BaMgAg2In (I-4m2), Cs substituting for Ba, 1 in 5 | PBEsol | electronic DOS in a window of about ±0.4 eV centered on the Fermi energy 0.551 states/eV per atom
Sc3Pt2Ga3 (P-62m, No. 189), (10-10) facet, slab thickness = 18.3 Å | PBEsol | electron work function 3.75 eV
ScTeI (Pmmn), sheet, 3 layers | rVV10 | harmonic mean of the directional hole effective masses 0.243 m_0
Zr2Ru12Si7 (P-6) | r2SCAN | electronic DOS in a window of about ±0.4 eV centered on the Fermi energy 0.769 states/eV per atom
YWN3 (R3c, No. 161), neutral point defect Va_{Y}, calculated in a cell of 40 atoms | DD-r2SCANH | calculated maximum bandgap in the neighbourhood of the Fermi energy 1.381 eV | calculated E_LUMO − E_HOMO 0.584 eV | M_tot per cell 3 μB | max. atomic spin moment ms 0.506 μB
beta-GaS (P63/mmc), Zn substituting for S, 1 in 16 | r2SCAN+rVV10 | ΔE_sub 3.93 eV
La3Y5Bi4As2Te2 (Cm, No. 8) | MACE-MPA-0 (machine-learned potential) | formation energy -1.22 eV per atom
Zr5N5O2 (C2/m, No. 12), neutral point defect Va_{O}, calculated in a cell of 36 atoms | PBEsol | electronic DOS in a window of about ±0.4 eV centered on the Fermi energy 0.185 states/eV per atom
β-iron disilicide, point defect Au_{Fe} (site 2 of 2), 1 out of 8 | HSE06 (remark: doubtful) | M_tot per cell 3 μB | max. atomic spin moment ms 1.213 μB
PdSn (P6_3/mmc, No. 194), (10-10) facet, slab thickness = 3.5 Å | PBEsol+DMFT | calculated band-gap energy 0.00 eV; vs expt.: bulk PdSn (B31, Pnma): band gap 0 eV (a metal, no gap)
Ni3Cu4 (I4/mmm), neutral Ni vacancy (next to 4 Cu and 8 Ni), 35-atom cell | r2SCAN (remark: doubtful) | spin polarisation in the vicinity of the Fermi level -39.19 % | M_tot per cell 6.111 μB
CaPdCuZn (R3m, No. 160), (11-20) facet, slab thickness = 4.3 Å | r2SCAN | calculated band-gap energy 0.00 eV
MgCd3Zn2O6 (Cm, No. 8), point defect Al_{Zn} (site 1 of 2), 1 out of 4 | HSE06 | calculated maximum bandgap in the neighbourhood of the Fermi energy 1.521 eV | calculated E_LUMO − E_HOMO 0.000 eV
Ru2Co5, slab model of the (0001) surface, t_film ≈ 14 Å, surface ∥ parent {111}_cubic | HISS | calculated band-gap energy 0.00 eV
K2NaH3Cl6 (C2/m, No. 12) | PET-OMAD-S (machine-learned potential) | formation energy -1.27 eV per atom
In3GaTe4 (Cmmm, No. 65) | mTASK | electronic DOS in a window of about ±0.4 eV centered on the Fermi energy 0.381 states/eV per atom
La2NiAgZn (P2_1/m, No. 11), (010) facet, slab thickness = 6.7 Å | r2SCAN | surface energy per unit area 1.01 J/m2
BaMgAg (P4/nmm, No. 129), neutral point defect Va_{Ag}, 24-atom supercell, referenced to the pure elements | LDA (remark: doubtful: it includes the strain energy of another functional's geometry) | energy of formation 1.07 eV
Au4Cu5Zn (C2/m, No. 12), (110) facet, slab thickness = 11.2 Å | HSEsol (remark: doubtful: it includes the strain energy of another functional's geometry) | surface energy per unit area 1.51 J/m2
RhCu2Zn5 (C2/m), neutral Zn vacancy (next to 4 Cu, 2 Rh and 6 Zn), 32-atom cell | BEEF-vdW | electronic DOS in a window of about ±0.4 eV centered on the Fermi energy 0.287 states/eV per atom
Mg2Au9Zn (P4/mmm, No. 123), neutral point defect Va_{Mg}, 24-atom supercell, referenced to the pure elements | r2SCAN+SOC | energy of formation 1.77 eV
NbCu2 (P6/mmm, No. 191), (11-20) facet, slab thickness = 4.2 Å | r2SCAN | mean nearest-neighbor separation 2.580 Å | slab thickness between the outermost nuclei 2.541 Å | shortest interatomic distance 2.580 Å
La4Pd2Ag5 (P2/m, No. 10), (001) facet, slab thickness = 8.9 Å | vdW-DF-cx | electron work function 3.49 eV
Y2TeSe (P4mm, No. 99), (110) facet, slab thickness = 14.5 Å | vdW-DF3-opt1 (remark: doubtful: it includes the strain energy of another functional's geometry) | surface energy per unit area 0.57 J/m2
Y4PtIn3 (P4/mmm, No. 123), (110) facet, slab thickness = 10.0 Å | HSE06 (remark: doubtful) | electronic DOS in a window of about ±0.2 eV centered on the Fermi energy 0.482 states/eV per atom
CoAg3Zn4 (P4/mmm, No. 123) | r2SCAN | electronic DOS in a window of about ±0.2 eV centered on the Fermi energy 0.282 states/eV per atom
BaAgSbSe3 (P21/m), (010) surface, 6.3 Å film | HSE06 (remark: doubtful: it includes the strain energy of another functional's geometry) | surface energy per unit area 0.45 J/m2
YCo2BGe (I4mm), (100) surface, 5.6 Å film | PBEsol | surface energy per unit area 2.28 J/m2
Cu8P (I4/mmm, No. 139), (100) facet, slab thickness = 7.6 Å | vdW-DF2 (remark: doubtful: it includes the strain energy of another functional's geometry) | surface energy per unit area 1.00 J/m2
ZrBi (P4/nmm, No. 129), (110) facet, slab thickness = 11.2 Å | PBEsol | electronic DOS in a window of about ±0.2 eV centered on the Fermi energy 0.560 states/eV per atom
Ag2HgSnS3Se (Cm, No. 8) | r2SCAN | unit-cell parameter a 14.59 Å | b lattice parameter 16.33 Å | c-axis lattice parameter 8.292 Å
MgZn6O7 (R3m, No. 160), neutral point defect Va_{Zn} (site 3 of 6), calculated in a cell of 42 atoms | HSE06 | calculated maximum bandgap in the neighbourhood of the Fermi energy 1.629 eV | calculated E_LUMO − E_HOMO 0.017 eV | M_tot per cell 2 μB | max. atomic spin moment ms 0.581 μB